When the (110) surface of alpha-MoSi2 (I4/mmm) (9.1 Å film) is calculated with DFT-LDA (remark: doubtful: it includes the strain energy of another functional's geometry), the γ$_{surf}$ is 2.5 J/m^2.

We ran DFT-LDA on the (110) surface plane of Sn$_{4}$Ni$_{3}$ (C2/m, monoclinic) (t$_{film}$ = 3.8 Å) and found that its electronic DOS in a window of about ±0.2 eV centered on the Fermi energy is 0.740 states/eV per atom.

When the (11-20) surface plane of B$_{2}$NP (R3m, rhombohedral) (t$_{film}$ = 7.3 Å) is calculated with revPBE, the valence band maximum below the vacuum level is 4.9 eV.

When a free-standing 2D crystal of Ga$_{5}$InSe$_{4}$S$_{2}$ (Cm, monoclinic) (1 ML) is calculated with PBE+D3(BJ), the conduction-band effective mass is 0.18 m₀.

Measurements on bulk LaSb (NaCl type, Fm-3m) find a band gap of 0 eV (a metal, no gap). We ran DFT (PBE) on the (001) surface plane of B1 LaSb (t$_{film}$ = 16.1 Å) and found that its calculated bandgap energy is 0.0 eV.

We ran r2SCANh+D4 on the (010) surface plane of Ag$_{2}$O$_{3}$ (Fdd2, orthorhombic) (t$_{film}$ = 12.9 Å) (remark: doubtful: the step to a band edge, which was taken from another method's bands, may not hold here) and found that its calculated bandgap energy is 1.1 eV.

We ran PBE+D3(BJ) on the (010) surface plane of InTe (C2/m, monoclinic) (t$_{film}$ = 4.4 Å) and found that its conduction band minimum below the vacuum level is 4.3 eV.

We ran DFT (PBE) on the (100) surface plane of Al$_{4}$CuRh (I422, tetragonal) (t$_{film}$ = 6.0 Å) and found that its vacuum work function is 4.4 eV.

We ran DFT (PBE) on the (001) surface plane of MnP-type VAs (t$_{film}$ = 6.3 Å) and found that its vacuum work function is 4.7 eV.

When the (100) surface of BaSrBi (Imm2) (10.3 Å film) is calculated with DFT (PBEsol), the vacuum work function is 2.4 eV.

Experimentally, TiRb2Cl6 (Fm-3m) has a formation enthalpy of -2.035 eV/atom. When vacancy-ordered double perovskite TiRb$_{2}$Cl$_{6}$ (Fm-3m, cubic) is calculated with DFT (PBEsol), the ΔE$_{f}$ is -1.9 eV atom⁻¹.

When Ni$_{3}$Co$_{3}$Mn$_{2}$ (P-4m2, tetragonal) is calculated with PET-OMat-S (machine-learned potential), the ΔE$_{f}$ is 0.0 eV atom⁻¹.

We ran DFT-LDA on the (111) surface plane of Cu3Au-type Pt$_{3}$Mn (t$_{film}$ = 6.7 Å) and found that its γ$_{surf}$ is 2.2 J/m^2.

We ran r2SCAN meta-GGA on Ca$_{2}$LiNaH$_{2}$Si$_{2}$O$_{8}$ (P1, triclinic) (remark: doubtful: it includes the strain energy of another functional's geometry) and found that its ΔH$_{mix}$ relative to NaCaHSiO$_{4}$ (P21) and LiCaHSiO$_{4}$ (P21) is 2.249 meV/atom.

We ran r2SCAN meta-GGA on Bi substituting for Zn in LiNbO3-type ZnGeO3 (R3c) (25% Bi) and found that its a is 5.183 Å, its c lattice constant is 13.39 Å, its average nearest-neighbor distance at the 3-coordinate dopant site is 2.309 Å and its per-atom volume change ΔV/V$_{0}$ is 9.004 %.

We ran DFT-LDA on the (001) surface plane of Ru$_{2}$GeSi (P2$_{1}$, monoclinic) (t$_{film}$ = 9.5 Å) and found that its vacuum work function is 4.7 eV.

We ran DFT (PBEsol) on a (111) thin film of Co$_{3}$Ti (~8 Å thick) and found that its electronic DOS in a window of about ±0.2 eV centered on the Fermi energy is 1.064 states/eV per atom and its maximum atom-resolved spin moment is 1.296 μ_B.

We ran HSE06@PBE on the (100) surface of YTaO4 (P21) (5.1 Å film) and found that its conduction band minimum below the vacuum level is 3.2 eV.

When NaBiTi2O6 (R3) is calculated with DFT (PBEsol), the conduction-band effective mass is 1.55 m₀.

When the Cs$_\text{K}$ defect in hieratite (K$_{2}$SiF$_{6}$) (site fraction 1/8) is calculated with r2SCAN meta-GGA, the a is 8.154 Å and the average nearest-neighbor distance at the 12-coordinate dopant site is 3.015 Å.

We ran DFT-LDA on the (010) surface of HfTiO4 (Pc) (4.9 Å film) (remark: doubtful: it includes the strain energy of another functional's geometry) and found that its γ$_{surf}$ is 1.2 J/m^2.

We ran HSE06@PBE on a sheet of Sn4TeS3Se4 (P3m1) (1 layer) and found that its conduction band minimum below the vacuum level is 5.1 eV.

We ran DFT-LDA on the (100) surface of Ga4AlSb5 (Imm2) (4.3 Å film) and found that its conduction band minimum below the vacuum level is 4.0 eV.

We ran RPBE on Al$_{4}$GaAs$_{5}$ (Imm2, orthorhombic) and found that its calculated bandgap energy is 1.6 eV.

When the (10-10) surface plane of ScInS$_{3}$ (P6$_{3}$/mmc, hexagonal) (t$_{film}$ = 3.6 Å) is calculated with DFT (PBE), the γ$_{surf}$ is 0.4 J/m^2.

When B3 BeTe is calculated with DFT (PBEsol), the atomic volume is 22 A^3/atom.

We ran DFT-LDA on TiZrN$_{2}$ (P4/mmm, tetragonal) and found that its electronic DOS in a window of about ±0.2 eV centered on the Fermi energy is 0.390 states/eV per atom and its ⟨v$_{F}$⟩ is 7.699 10⁵ m/s.

We ran DFT (PBEsol) on the (11-20) surface plane of ZnCdS$_{2}$ (R3m, rhombohedral) (t$_{film}$ = 9.8 Å) and found that its calculated direct gap E$_{g}$,dir is 1.929 eV.

We ran DFT (PBEsol) on the (110) surface plane of full-Heusler SnFe$_{2}$Ti (t$_{film}$ = 8.4 Å) and found that its γ$_{surf}$ is 2.2 J/m^2.

As measured, AlAs (F-43m) has an electron affinity of 3.5 eV (300 K). When the (11-20) surface of wurtzite AlAs (P63mc) (8.1 Å film) is calculated with DFT (PBEsol), the conduction band minimum below the vacuum level is 3.9 eV.

When W$_{2}$NbTaO$_{8}$ (Cmm2, orthorhombic) is calculated with SevenNet-l3i5 (machine-learned potential) (remark: doubtful: it relaxed to a cell whose proportions differ from the given one's by over 8%), the bulk modulus K is 199 GPa.

We ran DFT (PBEsol) on Cu$_{4}$KS$_{3}$ (P4/mmm, tetragonal) and found that its electronic DOS in a window of about ±0.4 eV centered on the Fermi energy is 0.501 states/eV per atom.